DFT results

## InGaZnO<sub>4</sub> (space group R3m) doped with 1.4×10²¹ cm⁻³ Sb on 11.1% of the Zn sites, crystal with separate Ga and Zn layers, neutral dopants in a periodic supercell, undoped r2SCAN lattice parameters, C<sub>s</sub> site symmetry, without SOC
r²SCAN results
remark: not checked against measurements; another form is close in energy, and other methods may prefer it
energy shift of the top of the valence band on doping, with the cores of the host atoms lined up: -0.157 eV
valence-band-edge spectral weight after doping: 78 %
Sb share of the VB edge: 0.3 %
ΔE<sub>CBM</sub> (doped minus undoped, host cores aligned): 0.580 eV
remaining spectral weight at the bottom of the conduction band: 52 %
fraction of the conduction band edge state on antimony: 15 %

## amorphous gallium zinc oxide with an atomic Ga:Zn ratio of 1:2, O atom (neighbours Ga at 1.83 Å (which has 4 O), Ga at 1.84 Å (4 O), Zn at 1.97 Å (4 O)), defect-free, melt-quenched sample 2, broadened by 1 eV, energy scale aligned to the experimental peak of ZnO
r²SCAN with half a core hole results
remark: such values missed their lab check; a learned potential made the glass
oxygen K-edge photoabsorption onset (defined by σ reaching 0.25 Mb): 532.77 eV
center of mass of the O K-edge XAS spectrum between 528 and 548 eV: 539.38 eV
E<sub>peak</sub> (O K-edge XAS, peak 1 of 3): 535.4 eV
absorption peak position E<sub>peak</sub> at the O K edge (peak 2 of 3): 537.3 eV
energy position of peak 3 of 3 in the O K-edge absorption spectrum: 544.8 eV

## CH<sub>2</sub>CCH<sub>2</sub>* → CH<sub>2</sub>CCH* + H* on Al/Cu-terminated η2-CuAl(001) (axes b < c < a)
rev-vdW-DF2 results
remark: not checked against measurements
reaction energy for separately adsorbed reactants and products: 0.84 eV

## substrate-free 1L-WSi<sub>2</sub>N<sub>4</sub> with one adsorbed Au atom
HSE06 results
remark: such sites, shapes and spins missed their lab check
z(Au) − z(outer atomic plane), charge state q = 0: 2.60 angstrom
Bader charge of Au for the defect in charge state 0: -0.07 e
total spin magnetisation (q = -1): 0.0 μB
Au–Si bond length to the nearest neighbor (q = -1): 2.30 angstrom
z(Au) − z(outer atomic plane), charge state q = -1: 2.83 angstrom
Bader charge of Au for the defect in charge state -1: -0.68 e

## gas-phase reaction SiH<sub>2</sub>I<sub>2</sub> + (CH<sub>3</sub>)<sub>3</sub>CNH<sub>2</sub> → SiH<sub>2</sub>INHC(CH<sub>3</sub>)<sub>3</sub> + HI
transition-state theory with Eckart tunneling on PBE0-D3(BJ)//ωB97X-D3(BJ) results
remark: the same calculation in ωB97M-V missed its lab check on rates
log₁₀[k<sub>∞</sub>(100 °C)/(cm³ molec⁻¹ s⁻¹)]: -14.4
log₁₀[k<sub>∞</sub>(200 °C)/(cm³ molec⁻¹ s⁻¹)]: -14.6
log₁₀[k<sub>∞</sub>(300 °C)/(cm³ molec⁻¹ s⁻¹)]: -14.7
log₁₀[k<sub>∞</sub>(400 °C)/(cm³ molec⁻¹ s⁻¹)]: -14.8

## antipolar Hf<sub>0.5</sub>Zr<sub>0.5</sub>O<sub>2</sub> (orthorhombic, Pbca, No. 61) with cation-site occupancies of 3.12% La and 3.12% Gd and a compensating O-site vacancy fraction of 1.56%, no applied stress, one SQS realization with cell contents Hf<sub>15</sub>Zr<sub>15</sub>LaGdO<sub>63</sub>
r²SCAN+rVV10 results
effective number of nearest neighbors of Gd: 6.8
average length of bonds to Gd: 2.294 angstrom
effective number of nearest neighbors of O: 3.4
average length of bonds to O: 2.143 angstrom

## bond cleavage in adsorbed SiF₂I₂ yielding SiFI₂* + F* on the Mo/Si termination of tetragonal MoSi₂(110)
rev-vdW-DF2 results
remark: the barrier may be too low, as DFT didn't follow the whole path
d<sub>TS</sub>(Si-F), breaking bond: 3.32 angstrom
imaginary frequency of the transition state (magnitude, rigid slab): 28 1/cm
net adsorbate charge at the transition state from Bader analysis: -1.02 e
E<sub>ZPE</sub>(TS) − E<sub>ZPE</sub>(IS): -0.02 eV

## OH-terminated anatase TiO<sub>2</sub>(001) (4.7 terminal OH nm⁻²), F atom (bonded to Mo, and to Ti of the surface; F-Mo 2.06 Å, F-surface Ti 2.03 Å) of intact adsorbed MoF6, surface coverage 0.78 nm⁻²
r²SCAN ΔSCF on r²SCAN+rVV10 geometries results
remark: its lab check passed, but had no case like this; the real surface's full reconstruction is left out; at best metastable, as a reacted form is lower
F 1s core-level binding energy (CLBE, from the surface's pre-adsorption vacuum level, aligned to one measured peak): 690.92 eV

## polar orthorhombic (Pca21) ZrO2 with Ca on 6.25% of the cation sites and Ta on 12.5% of the cation sites, stress-free, one quasi-random Zr26Ta4Ca2O64 cell
LDA results
remark: not checked against measurements
lattice parameter a: 5.204 angstrom
b: 5.007 angstrom
c-axis lattice constant: 5.044 angstrom

## CCHCCCHCHCC* → CCCHCHCC* + CHC* on Rh(100)
RPBE//rev-vdW-DF2 results
remark: not checked against measurements
reaction energy for separately adsorbed reactants and products: -0.27 eV

## decomposition of adsorbed SiHI<sub>3</sub> to adsorbed SiI<sub>3</sub> and adsorbed H on silicon-terminated HfSi(210) (indexed with b < c < a)
RPBE//rev-vdW-DF2 results
remark: not checked against measurements; an adsorbate has partly split
reaction energy for separately adsorbed reactants and products: -0.42 eV

## 2H-AlN, Sr<sub>Al</sub> center, in the q = -1 charge state
HSE06 (partly with r²SCAN force constants) + T-matrix results
remark: not checked against measurements; the defect's scattering is probably a little low; a charged defect's resonance can depend on the cell's size
lowest resonance frequency of phonon scattering from scattering phase shifts, sharp and broad resonances alike: 3.2 THz

## Sc adatom on free-standing O-doped 1H-MoTe<sub>2</sub> monolayer (one upper-face Te replaced by O), adatom binding site reached from the lower side
r²SCAN+rVV10 results
Sc Bader charge: 1.15 e
Hirshfeld moment on Sc: 1.20 μB
total spin magnetic moment: 1 μB
nearest-neighbor Sc–Te distance: 2.78 angstrom

## the reaction Al(CH3)3* → Al(CH3)2* + CH3* on Al/Rh-terminated RhAl(110) precovered with 15.8 Al per nm², 1.01 nm² cell
optB88-vdW//rev-vdW-DF2 results
remark: the same calculation in rev-vdW-DF2 missed its lab check on clean surfaces' barriers; the surface itself rearranges; the clean surface's value is doubtful
ΔE<sub>TS</sub> relative to the clean surface (gas-phase reference for both): 0.29 eV

## CuAu-I ordered In<sub>0.5</sub>Ga<sub>0.5</sub>As (space group P-4m2, #115), migration of the Se<sub>As</sub>–V<sub>As</sub> pair, an ordered alloy, path: the lowest for long-range travel within one plane, charge +2
PBEsol results
remark: the pair may not be bound; a rival form or path lies close; not checked against measurements
lowest eigenvalue of the saddle-point elastic dipole tensor relative to the orientation-averaged ground state (positive for lattice expansion): -2.4 eV
intermediate principal component of the activation elastic dipole, saddle point minus orientation-averaged ground state (positive if it expands the crystal): -1.0 eV
max. principal value of the migration dipole tensor, transition state minus orientational average of the ground state (> 0 for expansion): 12.2 eV

## Ga<sub>2</sub>O<sub>3</sub> with an amorphous structure, O atom (bonded to 3 Ga; 3.14 Å from the defect) at an O vacancy (charge +2; the missing O was bonded to 3 Ga; nearest metals Ga at 1.9 Å, Ga at 2.4 Å, Ga at 2.7 Å, Ga at 3.0 Å and Ga at 3.2 Å)
HSE06 on r²SCAN geometries results
remark: such values missed their lab check; a learned potential made the glass
¹⁷O quadrupolar coupling constant C_Q: 5.92 MHz